Calculated properties

With r2SCAN meta-GGA, we obtain for a Ga atom (bonded to 4 O; 3.60 Å from the defect) at an O vacancy (charge 0; the missing O was bonded to 3 Ga; nearest metals Ga at 1.4 Å, Ga at 1.7 Å, Ga at 2.4 Å, Ga at 3.5 Å and In at 3.6 Å) in amorphous In-Ga-Zn-O (In:Ga:Zn = 1:4:1) (remark: such values missed their lab check; a learned potential made the glass) a gallium-71 quadrupolar coupling C_Q of -17.9 MHz and an EFG asymmetry parameter η of 0.35.

Calculations on a Ga atom (bonded to 4 O; 3.52 Å from the defect) at an O vacancy holding two H (charge 0; as two H on metals; the missing O was bonded to 2 In and 1 Ga; nearest metals Ga at 1.8 Å, In at 2.1 Å, In at 2.5 Å, Ga at 3.0 Å and Zn at 3.0 Å) in amorphous In-Ga-Zn-O (In:Ga:Zn = 2:3:1) with r2SCAN meta-GGA (remark: such values missed their lab check; a learned potential made the glass) yield a gallium-71 quadrupolar coupling C_Q of 11.4 MHz and an EFG asymmetry parameter η of 0.62.

With r2SCAN meta-GGA, we obtain for a Ga atom (bonded to 4 O; 3.40 Å from the defect) at interstitial H (charge -1; as H on metal; nearest metals Zn at 1.6 Å, Zn at 1.7 Å, Zn at 2.9 Å, Zn at 3.1 Å and Zn at 3.2 Å) in amorphous In-Ga-Zn-O (In:Ga:Zn = 1:3:6) (remark: such values missed their lab check; a learned potential made the glass; usually not the lowest form at this charge; includes a lasting rearrangement of the glass) a gallium-71 quadrupolar coupling C_Q of 15.8 MHz and an EFG asymmetry parameter η of 0.33.

With r2SCAN meta-GGA, we obtain for a Ga atom (bonded to 4 O at 1.81 to 1.87 Å) in amorphous indium-gallium oxide (1:2 In:Ga) (pristine, quenched model 8) (remark: such values missed their lab check; a learned potential made the glass) a gallium-71 quadrupolar coupling C_Q of 20.3 MHz and an EFG asymmetry parameter η of 0.36.

With LAK on r²SCAN geometries, we obtain for a Ga atom (bonded to 4 O; 3.91 Å from the defect) at interstitial H (charge -1; as H on metal; nearest metals Zn at 1.6 Å, Ga at 1.8 Å, Zn at 2.4 Å, Ga at 3.0 Å and Zn at 3.1 Å) in amorphous Ga-Zn oxide (Ga:Zn = 1:1) (remark: such values missed their lab check; a learned potential made the glass; usually not the lowest form at this charge) a gallium-71 quadrupolar coupling C_Q of -7.6 MHz.

Calculations on a Ga atom (bonded to 5 O at 1.89 to 2.00 Å) in amorphous gallium-zinc oxide (2:1 Ga:Zn) (pristine, quenched model 8) with r2SCAN meta-GGA (remark: such values missed their lab check; a learned potential made the glass) yield a gallium-71 quadrupolar coupling C_Q of 16.4 MHz and an EFG asymmetry parameter η of 0.71.

With HSE06 on r²SCAN geometries, we obtain for a Ga atom (bonded to 4 O; 3.17 Å from the defect) at interstitial H (charge -1; as H on metal; nearest metals Ga at 1.7 Å, Ga at 1.8 Å, Ga at 2.7 Å, Ga at 3.2 Å and Ga at 3.2 Å) in amorphous In-Ga oxide (In:Ga = 1:5) (remark: such values missed their lab check; a learned potential made the glass; usually not the lowest form at this charge) a gallium-71 quadrupolar coupling C_Q of -23.7 MHz.

With HSE06 on r²SCAN geometries, we obtain for a Ga atom (bonded to 5 O; 3.11 Å from the defect) at an O vacancy holding one H (charge +1; as H on metal; the missing O was bonded to 3 Ga; nearest metals Ga at 1.6 Å, Ga at 2.8 Å, Ga at 3.0 Å, Ga at 3.1 Å and Ga at 3.3 Å) in Ga2O3 in the amorphous phase (remark: such values missed their lab check; a learned potential made the glass) a gallium-71 quadrupolar coupling C_Q of -17.3 MHz.

Calculations on a Ga atom (bonded to 5 O at 1.89 to 2.18 Å) in amorphous Ga-Zn oxide (Ga:Zn = 5:1) (defect-free, quenched sample 5) with HSE06 on r²SCAN geometries (remark: such values missed their lab check; a learned potential made the glass) yield a gallium-71 quadrupolar coupling C_Q of 13.0 MHz.

Calculations on a Ga atom (bonded to 4 O; 3.83 Å from the defect) at an O vacancy with one H 4.2 Å away (charge -1; as H on metal; the missing O was bonded to 4 Zn; the metals nearest to the vacant site are Zn at 1.5 Å, Zn at 1.7 Å, In at 2.1 Å, Zn at 2.7 Å and Zn at 3.3 Å) in amorphous In-Ga-Zn oxide (In:Ga:Zn = 1:1:4) with LAK on r²SCAN geometries (remark: such values missed their lab check; a learned potential made the glass; it may ionize in a larger cell; metals trap two of the electrons, and in HSE06 such forms are almost never as stable as charge +1) yield a gallium-71 quadrupolar coupling C_Q of -14.4 MHz.

Calculations on a Ga atom (neighbours O at 1.84, 1.84, 1.84 and 1.85 Å; nearest metal Zn at 2.98 Å; 3.2 Å from the defect) at interstitial H (charge +1; as a hydroxyl; nearest metals In at 2.7 Å, In at 2.8 Å, In at 3.0 Å, Ga at 3.2 Å and Ga at 3.3 Å) in a-InGaZnO4 (low density, 5.53 g/cc) with LAK on r²SCAN geometries (remark: such values missed their lab check; a learned potential made the glass; includes a lasting rearrangement of the glass; the sign means little, as η is near 1) yield a gallium-71 quadrupolar coupling C_Q of 13.4 MHz and an EFG asymmetry parameter η of 0.91.

With LAK on r²SCAN geometries, we obtain for a Ga atom (bonded to 4 O; 3.29 Å from the defect) at an O vacancy holding two H (charge 0; as two H on metals; the missing O was bonded to 1 In and 2 Ga; nearest metals Ga at 2.0 Å, Ga at 2.1 Å, In at 2.4 Å, In at 2.9 Å and Ga at 3.6 Å) in amorphous indium-gallium oxide (2:1 In:Ga) (remark: such values missed their lab check; a learned potential made the glass) a gallium-71 quadrupolar coupling C_Q of 14.8 MHz.

Calculations on a Ga atom (bonded to 4 O; 2.53 Å from the defect) at an O vacancy holding two H (charge +2; as one H on metal and a hydroxyl; the missing O was bonded to 1 Ga and 3 Zn; nearest metals Zn at 1.7 Å, Zn at 2.0 Å, Zn at 2.9 Å, Ga at 3.0 Å and Zn at 3.1 Å) in amorphous gallium-zinc oxide (1:2 Ga:Zn) with LAK on r²SCAN geometries (remark: such values missed their lab check; a learned potential made the glass; includes a lasting rearrangement of the glass) yield a gallium-71 quadrupolar coupling C_Q of 19.5 MHz.

Calculations on a Ga atom (bonded to 4 O at 1.83 to 1.90 Å) in amorphous In-Ga-Zn oxide (In:Ga:Zn = 3:2:1) (defect-free, quenched sample 6) with r2SCAN meta-GGA (remark: such values missed their lab check; a learned potential made the glass) yield a gallium-71 quadrupolar coupling C_Q of 16.4 MHz and an EFG asymmetry parameter η of 0.14.

With r2SCAN meta-GGA, we obtain for a Ga atom (bonded to 5 O at 1.87 to 2.07 Å) in amorphous In-Ga-Zn-O (In:Ga:Zn = 4:1:1) (pristine, quenched model 6) (remark: such values missed their lab check; a learned potential made the glass) a gallium-71 quadrupolar coupling C_Q of -17.7 MHz and an EFG asymmetry parameter η of 0.87.

Calculations on a Ga atom (bonded to 4 O; 3.64 Å from the defect) at an O vacancy holding two H (charge 0; as two H on metals; the missing O was bonded to 3 Ga; nearest metals Ga at 1.6 Å, Ga at 2.1 Å, Ga at 2.4 Å, In at 3.3 Å and Ga at 3.4 Å) in amorphous indium-gallium oxide (1:1 In:Ga) with LAK on r²SCAN geometries (remark: such values missed their lab check; a learned potential made the glass; includes a lasting rearrangement of the glass) yield a gallium-71 quadrupolar coupling C_Q of 16.6 MHz.